| compound | system | theory | remark | magnitude of the vacuum-level offset between the two faces [eV] |
|---|---|---|---|---|
| a free-standing (010) film of 6 cation layers cut from monoclinic (P21/c) ZrO2 | with 2 H2O taken up on each face per 27 Å² cell | LDA on r2SCAN+rVV10 geometries | not checked against measurements; sensitive to the arrangement of H | 0.00 |
| a free-standing (112) film of 8 cation layers cut from tetragonal (P42/nmc) Hf0.5Zr0.5O2 | indexed on a 3.6 × 3.6 × 5.2 Å cell, Hf and Zr in alternate planes, with 1 HCl taken up on each face per 37 Å² cell | r2SCAN+rVV10 | not checked against measurements; it may have no barrier to the lower form; sensitive to the arrangement of H; only metastable | 0.14 |
| free-standing HfO₂ slab (parent phase: non-polar orthorhombic Pbcn, orientation: (011), cation layers: 8) | reference cell for hkl: 4.9 × 5.7 × 5.2 Å, adsorbate loading per face: 3 H₂O per 38 Å² | PBEsol on r2SCAN+rVV10 geometries | not checked against measurements; sensitive to the arrangement of H | 0.01 |
| unsupported (0001) film of hexagonal (P-3m1) La₂O₃, 4 cation layers thick | indices based on a 3.9 × 3.9 × 6.1 Å unit cell, 2×2 supercell, coverage of 3 HF per 53 Å² on each side | LDA on r2SCAN+rVV10 geometries | not checked against measurements; the film left that phase as it relaxed, and what it became depends on the search; the phase may yet survive in DFT; sensitive to the arrangement of H | 0.00 |